Within r2SCAN meta-GGA, a Ge3≡Ge• dangling bond near the GeO2/Ge(001) interface (1.5 Å into the Ge from interface 2, total charge -1, reaction: Ge-H → H in one of that atom's back bonds) (remark: one path at one site in one model; only H's modes are counted; not checked against measurements) is found to have a ZPE correction to the forward barrier (H) of -0.048 eV, a zero-point energy of the transition state minus that of the reactant state, with deuterium of -0.034 eV, a zero-point energy correction to the reverse barrier for hydrogen of -0.005 eV, a zero-point shift of the backward barrier, ²H of -0.004 eV, a zero-point energy correction to the reaction energy, with hydrogen of -0.043 eV and a ΔE_ZPE (reaction, D) of -0.031 eV.
An iron dopant on a zinc site (Fe_Zn) in indium gallium zinc oxide [R3m, No. 160] (ordered configuration, +2 charge state, 4 unpaired spins) was studied in HSE06 (partly with r²SCAN force constants) + T-matrix (remark: not checked against measurements; the defect's scattering is probably a little low; a charged defect's resonance can depend on the cell's size; leaves out scattering by the defect's spin or reorientation; the real, disordered material conducts heat much less well), where its lowest resonance frequency of phonon scattering from scattering phase shifts, sharp and broad resonances alike equals 2.5 THz.
Within r²SCAN+rVV10 on r²SCAN geometries, interstitial W in amorphous SiO2 (q = +1 e, averaged over the simulation cells) (remark: the same calculation in r2SCAN missed its lab check; a learned potential made the glass; an electronic state is unsure) is found to have an activation barrier for moving 10 Å from the ground-state site of 2.12 eV.
O_i defect in amorphous Ga-Zn oxide, cation ratio Ga:Zn = 1:5 (where at net charge 0 the defect is a peroxide dumbbell, its two O ends bound to Zn at 2.01/2.05/2.08 Å and 2.00/2.14 Å respectively) was studied in r2SCAN meta-GGA (remark: a learned potential made the glass; not checked against measurements, and a related check on crystals missed; a single hole may be bound too weakly; one site in one model; includes a lasting rearrangement of the glass; a lower form of another sort isn't counted), where its (2-/1-) double acceptor level above the valence band equals 0.10 eV.
Within DFT (PBEsol), the band of the umbrella of CH3 bonded to N (mixed with the antisymmetric deformation of CH3 bonded to Si; 2 modes per cell) at the reacting site after the step SiMe3(NMe2) → SiMe3* + NMe2* on Ag(111) (clean) (1.2 nm² surface cell) (remark: not checked against measurements; the product may have lower forms) is found to have a surface-normal component of the infrared intensity per cell of 0.3 km/mol.
the gas-phase dissociative ionization e⁻ + AsH(NEt2)2 → As(NEt2)2⁺ + H + 2 e⁻ was studied in r²SCAN-D4//ωB97X-D3(BJ) (remark: not checked against measurements), where its 0 K thermochemical threshold energy equals 8.30 eV.
The band of the antisymmetric Sn-O stretch of O bonded to Hf and three Sn (the lower in wavenumber of 2 such; one mode per cell) at the reacting site after the step HfCl4 → HfCl3* + Cl* on adsorbate-free rutile SnO2(110) (1.3 nm² surface cell) was studied in r²SCAN+rVV10 (remark: the product may have lower forms), where its average length of the stretching bonds equals 2.126 angstrom and its bond-projected interatomic force constant in Cartesian coordinates equals 4.9 eV/Å².
An O atom (bonded to 3 Ga and 1 Zn; to 2 Ga and 1 Zn without the defect; 3.05 Å from the defect) at an O vacancy (charge 0; the missing O was bonded to 2 Ga and 1 Zn; nearest metals Ga at 1.4 Å, Zn at 1.7 Å, Ga at 1.8 Å, Zn at 3.3 Å and Ga at 3.5 Å) in amorphous ternary oxide containing gallium and zinc in a mole ratio of 2 to 1 was studied in r2SCAN meta-GGA (remark: not checked against measurements; a learned potential made the glass; with the core hole its sign may differ), where its O 1s XPS binding energy shift (initial-state approximation) referenced to the mean of all O sites in the defect-free film equals -0.14 eV and its initial-state O 1s core-level shift (CLS) from the same atom's binding energy in the pristine structure equals 0.00 eV.